DFT results

According to PBEsol, Cu₃LiO₂ (space group No. 3) has an orientationally averaged effective hole mass (harmonic average) of 0.578 mₑ, a VRH shear modulus G of 9.86 GPa, an E_Hill of 28.54 GPa, a polycrystalline Poisson's ratio ν (Hill average) of 0.447 and a polycrystalline P-wave velocity of 4.470 km/s.
At the r2SCAN level, LaCa (space group No. 164) shows a density of states N(E) averaged over approximately EF ± 0.2 eV of 1.385 states/eV per atom, a Fermi velocity averaged over the Fermi surface of 2.566 10⁵ m/s, an intraband plasma frequency ωp (isotropic average) of 3.185 eV, an intraband plasma frequency ωp (E ∥ ab) of 3.218 eV, a c-axis Drude plasma frequency of 3.117 eV and a direction-averaged resistivity scaling figure of merit (ρ0λ) of 16.65 10⁻¹⁶ Ω m².
According to HSE06, Pd3Au2Sn (space group P2/m) has an atomic volume of 16.6 Å³ per atom.
According to PBEsol, Cu₃W (space group No. 194) (on the lattice of WIr3) has an intrinsic resistivity at 300 K of 73.0 μΩ·cm.